## dried a-SiO2 with strained, exposed Si atoms and 1.4 free OH groups per nm², C atom (bonded to 3 H and C; one of 3 alike) of intact adsorbed (2,4-dimethylpentadienyl)(ethylcyclopentadienyl)ruthenium, adsorbed at an areal density of 0.69/nm²
HSE06 ΔSCF on r2SCAN+rVV10 geometries results
remark: not checked against measurements; one small patch, and a learned potential made the glass; the surface is metastable, as it has a lower form
core-level C 1s binding-energy shift (relative to C bonded to 3 H and C in gaseous Ru(EtCp)(dmpd), 1.51 Å from its heavy neighbour): 1.07 eV